Simulation summary

## AsCaK [P4/nmm, No. 129], neutral vacant As site (VAs), 24-site supercell, all Δμ = 0 relative to the elemental phases
DFT-PBEsol results
formation energy: 3.61 eV

## Ru3Ta4W [I4/mmm, No. 139], neutral vacant W site (VW), 32-site supercell, all Δμ = 0 relative to the elemental phases
DFT-PBEsol results
formation energy: 1.82 eV

## ordered Sn0.0625Ge0.0625Si0.875 [R3m, No. 160], neutral vacant Si site (VSi) (site 14 of 14), 48-site supercell, all Δμ = 0 relative to the elemental phases
DFT-HSE06 results
remark: doubtful: it includes the strain energy of another functional's geometry
formation energy: 2.13 eV

## AlHfInTi [P4mm, No. 99], neutral vacant Al site (VAl), 32-site supercell, all Δμ = 0 relative to the elemental phases
DFT-PBEsol results
formation energy: 3.12 eV

## Mn4NbZr [F-43m, No. 216], neutral vacant Nb site (VNb), 24-site supercell, all Δμ = 0 relative to the elemental phases
DFT-r2SCAN results
formation energy: 3.81 eV

## C3Ge2Si4Sn [P3m1, No. 156], neutral Si-on-Ge antisite (SiGe) (site 2 of 2), 30-site supercell, all Δμ = 0 relative to the elemental phases
DFT-r2SCAN results
formation energy: -0.26 eV

## Al6BaRh [P4/mmm, No. 123], neutral Rh-on-Al antisite (RhAl) (next to 5 Al), 32-site supercell, all Δμ = 0 relative to the elemental phases
optPBE-vdW results
remark: doubtful
formation energy: -0.63 eV

## ordered In0.125Al0.875As [Pmm2, No. 25], neutral vacant As site (VAs) (site 5 of 6), 32-site supercell, all Δμ = 0 relative to the elemental phases
DFT-r2SCAN results
formation energy: 4.68 eV

## AgPt2Te3 [P-3m1, No. 164], neutral native Te interstitial (Te_{i}), 36-site supercell, all Δμ = 0 relative to the elemental phases
MACE-MPA-0 (machine-learned potential) results
remark: doubtful: a label or description may not fit the structure that was computed
formation energy: 0.77 eV

## As6Ca3HfSc2 [C2/m, No. 12], neutral Hf-on-As antisite (HfAs) (site 2 of 2), 36-site supercell, all Δμ = 0 relative to the elemental phases
DFT (LDA) results
remark: doubtful: it includes the strain energy of another functional's geometry
formation energy: 2.34 eV

## I2NbSe2, neutral vacant Se site (VSe) (site 1 of 2) in a sheet, 30-site supercell, all Δμ = 0 relative to the elemental phases
SCAN+rVV10 results
remark: doubtful: it includes the strain energy of another functional's geometry
formation energy: 0.56 eV

## Ta5NbRu6 [C2/m], neutral Ta vacancy (site 1 of 3), 24-atom cell, from the pure elements
MS2 results
remark: doubtful: it includes the strain energy of another functional's geometry
formation energy: 3.79 eV

## Ga3InN8Sc4 [P3m1, No. 156], neutral vacant N site (VN) (site 8 of 8), 48-site supercell, all Δμ = 0 relative to the elemental phases
DFT-r2SCAN results
formation energy: 3.47 eV

## CsHgRbSn [Amm2, No. 38], neutral vacant Sn site (VSn) (6-fold site), 32-site supercell, all Δμ = 0 relative to the elemental phases
DFT (LDA) results
remark: doubtful: it includes the strain energy of another functional's geometry
formation energy: 1.47 eV

## CuKS3Th [Cmcm, No. 63], neutral vacant S site (VS) (5-fold site), 36-site supercell, all Δμ = 0 relative to the elemental phases
DFT-r2SCAN results
formation energy: 4.37 eV

## CoPd2Sc4Zn [R-3m, No. 166], neutral vacant Co site (VCo), 32-site supercell, all Δμ = 0 relative to the elemental phases
DFT (LDA) results
remark: doubtful: it includes the strain energy of another functional's geometry
formation energy: 1.19 eV